First-principles data

Compound	Space group	Case	Theory	Remark	Result
MnAl2Ge	P63/mmc	-	PBEsol+DMFT	-	maximum long-time d-shell magnetic moment in the paramagnetic phase 0.314 μ_B; maximum equal-time d-shell moment 1.901 μ_B; quasiparticle mass enhancement factor m*/m_b 1.319
HfCrCu6	P4/mmm	superlattice period 1 + 1	PBEsol+DMFT	-	maximum long-time d-shell magnetic moment in the paramagnetic phase 4.240 μ_B; maximum equal-time d-shell moment 4.333 μ_B
D022 niobium trialuminide	-	-	PBEsol+DMFT	-	maximum long-time d-shell magnetic moment in the paramagnetic phase 0.061 μ_B; maximum equal-time d-shell moment 1.699 μ_B; quasiparticle mass enhancement factor m*/m_b 1.085
Ti2GaGe	P63/mmc	-	PBEsol+DMFT	-	maximum long-time d-shell magnetic moment in the paramagnetic phase 0.105 μ_B; maximum equal-time d-shell moment 1.605 μ_B; quasiparticle mass enhancement factor m*/m_b 1.157
LuHfMnNi2	Pmmm	1 + 1 superlattice	PBEsol+DMFT	-	maximum long-time d-shell magnetic moment in the paramagnetic phase 3.247 μ_B; maximum equal-time d-shell moment 3.451 μ_B
Ta4V2FeRu	P4/mmm	superlattice period 1 + 1	PBEsol+DMFT	-	maximum long-time d-shell magnetic moment in the paramagnetic phase 0.342 μ_B; maximum equal-time d-shell moment 1.820 μ_B; quasiparticle mass enhancement factor m*/m_b 1.307
FeRuNi2Au4	P4mm	superlattice period 1 + 1	PBEsol+DMFT	-	maximum long-time d-shell magnetic moment in the paramagnetic phase 2.542 μ_B; maximum equal-time d-shell moment 2.747 μ_B
LiCa2CuO4	P4/mmm	-	PBEsol+DMFT	-	maximum long-time d-shell magnetic moment in the paramagnetic phase 0.025 μ_B; maximum equal-time d-shell moment 0.813 μ_B
Hf4Fe3Ir	P4/mmm	-	PBEsol+DMFT	-	maximum long-time d-shell magnetic moment in the paramagnetic phase 0.408 μ_B; maximum equal-time d-shell moment 1.687 μ_B; quasiparticle mass enhancement factor m*/m_b 1.490
HfVFeNi	P4mm	-	PBEsol+DMFT	-	maximum long-time d-shell magnetic moment in the paramagnetic phase 0.237 μ_B; maximum equal-time d-shell moment 1.874 μ_B; quasiparticle mass enhancement factor m*/m_b 1.277
L12 SnNi3	Pm-3m	-	PBEsol+DMFT	-	maximum long-time d-shell magnetic moment in the paramagnetic phase 0.089 μ_B; maximum equal-time d-shell moment 0.984 μ_B; quasiparticle mass enhancement factor m*/m_b 1.600
ZrNi2SiGe	I4mm	1 + 1 superlattice	PBEsol+DMFT	-	maximum long-time d-shell magnetic moment in the paramagnetic phase 0.065 μ_B; maximum equal-time d-shell moment 0.968 μ_B; quasiparticle mass enhancement factor m*/m_b 1.160
bcc chromium metal	-	-	PBEsol+DMFT	-	maximum long-time d-shell magnetic moment in the paramagnetic phase 0.134 μ_B; maximum equal-time d-shell moment 1.930 μ_B; quasiparticle mass enhancement factor m*/m_b 1.239
PtRhIn4	Pmmn	2 + 2 superlattice	PBEsol+DMFT	-	maximum long-time d-shell magnetic moment in the paramagnetic phase 0.000 μ_B; maximum equal-time d-shell moment 1.103 μ_B; quasiparticle mass enhancement factor m*/m_b 1.031
HfPtCo2Ni2	P-4m2	superlattice period 2 + 2	PBEsol+DMFT	-	maximum long-time d-shell magnetic moment in the paramagnetic phase 0.651 μ_B; maximum equal-time d-shell moment 1.545 μ_B; quasiparticle mass enhancement factor m*/m_b 1.866
MnCoN2	P-4m2	4 + 4 superlattice	PBEsol+DMFT	-	maximum long-time d-shell magnetic moment in the paramagnetic phase 1.988 μ_B; maximum equal-time d-shell moment 2.664 μ_B
CoIrPt2Cu2	C2/m	superlattice period 1 + 1	PBEsol+DMFT	-	maximum long-time d-shell magnetic moment in the paramagnetic phase 1.534 μ_B; maximum equal-time d-shell moment 1.844 μ_B; quasiparticle mass enhancement factor m*/m_b 2.655
FeNiZn4Ag2	P4/mmm	-	PBEsol+DMFT	-	maximum long-time d-shell magnetic moment in the paramagnetic phase 1.732 μ_B; maximum equal-time d-shell moment 2.181 μ_B; quasiparticle mass enhancement factor m*/m_b 4.051
Hf3Zr3MnInBi	P3	superlattice period 2 + 2	PBEsol+DMFT	-	maximum long-time d-shell magnetic moment in the paramagnetic phase 0.496 μ_B; maximum equal-time d-shell moment 2.048 μ_B; quasiparticle mass enhancement factor m*/m_b 1.101
VW3	Immm	-	PBEsol+DMFT	-	maximum long-time d-shell magnetic moment in the paramagnetic phase 0.085 μ_B; maximum equal-time d-shell moment 1.784 μ_B; quasiparticle mass enhancement factor m*/m_b 1.072
Ti3Sn	Pm-3m	-	PBEsol+DMFT	-	maximum long-time d-shell magnetic moment in the paramagnetic phase 0.379 μ_B; maximum equal-time d-shell moment 1.701 μ_B; quasiparticle mass enhancement factor m*/m_b 1.357
A15 Nb3Te	-	-	PBEsol+DMFT	-	maximum long-time d-shell magnetic moment in the paramagnetic phase 0.082 μ_B; maximum equal-time d-shell moment 1.737 μ_B; quasiparticle mass enhancement factor m*/m_b 1.102
IrCo4	C2/m	-	PBEsol+DMFT	-	maximum long-time d-shell magnetic moment in the paramagnetic phase 0.631 μ_B; maximum equal-time d-shell moment 1.589 μ_B; quasiparticle mass enhancement factor m*/m_b 1.889
Mn2Mo2Fe	P4/n	superlattice period 2 + 2	PBEsol+DMFT	-	maximum long-time d-shell magnetic moment in the paramagnetic phase 1.564 μ_B; maximum equal-time d-shell moment 2.478 μ_B; quasiparticle mass enhancement factor m*/m_b 3.230
Ni2AsSe2	-	two-dimensional crystal, two monolayers in the same orientation, selenium above selenium	PBEsol+DMFT	-	maximum long-time d-shell magnetic moment in the paramagnetic phase 0.067 μ_B; maximum equal-time d-shell moment 1.041 μ_B; quasiparticle mass enhancement factor m*/m_b 1.165
HfTiCo2B6	C2/m	2 + 2 superlattice	PBEsol+DMFT	-	maximum long-time d-shell magnetic moment in the paramagnetic phase 0.106 μ_B; maximum equal-time d-shell moment 1.549 μ_B; quasiparticle mass enhancement factor m*/m_b 1.205
L12 TaCo3	Pm-3m	-	PBEsol+DMFT	-	maximum long-time d-shell magnetic moment in the paramagnetic phase 0.216 μ_B; maximum equal-time d-shell moment 1.439 μ_B; quasiparticle mass enhancement factor m*/m_b 1.476
Rh3Ni	Pm-3m	-	PBEsol+DMFT	-	maximum long-time d-shell magnetic moment in the paramagnetic phase 0.291 μ_B; maximum equal-time d-shell moment 1.302 μ_B; quasiparticle mass enhancement factor m*/m_b 1.486
WMnO4	Cmcm	-	PBEsol+DMFT	not the ground state	maximum long-time d-shell magnetic moment in the paramagnetic phase 4.811 μ_B; maximum equal-time d-shell moment 4.830 μ_B
TaMoN	P4/nmm	-	PBEsol+DMFT	-	maximum long-time d-shell magnetic moment in the paramagnetic phase 0.008 μ_B; maximum equal-time d-shell moment 1.709 μ_B; quasiparticle mass enhancement factor m*/m_b 1.052
TiTcPdAl	F-43m	-	PBEsol+DMFT	-	maximum long-time d-shell magnetic moment in the paramagnetic phase 0.062 μ_B; maximum equal-time d-shell moment 1.595 μ_B
MnCoNi2	P4/mmm	-	PBEsol+DMFT	-	maximum long-time d-shell magnetic moment in the paramagnetic phase 2.968 μ_B; maximum equal-time d-shell moment 3.287 μ_B